Computed values

Calculations on tetragonal YCuP2 (space group P4/nmm, #129) with r2SCAN yield a reflectance (450 nm) of 36 %, a reflectance (550 nm) of 42 %, a reflectance (633 nm) of 44 % and a reflectance (650 nm) of 45 %.
Calculations on tetragonal CaYRh2 (space group P4/mmm, #123) with r2SCAN yield a nearest neighbours (Y–Rh) of 2.90 Å and a nearest neighbours (Ca–Rh) of 3.02 Å.
With r2SCAN + spin-orbit coupling, we obtain for L1₂-ordered Pd3Ag an orbital moments (spins along a, Pd) of 0.020 μB.
With r2SCAN, we obtain for tetragonal BaNb4O5F (space group P4/mmm, #123) an interband ε2 (0.5 eV) of 0.79, an interband ε2 (0.75 eV) of 6.5, an interband ε2 (1 eV) of 16, an interband ε2 (1.25 eV) of 20, an interband ε2 (1.5 eV) of 11 and an interband ε2 (2 eV) of 8.6.
Calculations on orthorhombic Ba3Al2Si3 (space group Cmcm, #63) with r2SCAN yield a volume of 28.3 Å³ per atom.
Calculations on tetragonal MgCu4ZnAl2 (space group P4/mmm, #123) with r2SCAN yield a quadrupole coupling size (Cu) of 1.64 MHz, a highest NQR line (Cu) of 0.887 MHz, a field gradient Vzz (Zn) of 0.77 ×10²¹ V/m², a field gradient's asymmetry (Zn) of 0.00, a quadrupole coupling size (Zn) of 2.26 MHz and a highest NQR line (Zn) of 0.679 MHz.
Calculations on rhombohedral Ca2BiHfO6 (space group R3, #146) with HSE06 yield a calculated band gap of 1.11 eV.
With r2SCAN, we obtain for tetragonal CaTaRh2 (space group P4/mmm, #123) a field gradient Vzz (Ca) of -3.94 ×10²¹ V/m², a field gradient's asymmetry (Ca) of 0.00, a quadrupole coupling size (Ca) of 3.88 MHz, a highest NQR line (Ca) of 0.832 MHz, a field gradient Vzz (Ta) of 3.14 ×10²¹ V/m² and a field gradient's asymmetry (Ta) of 0.00.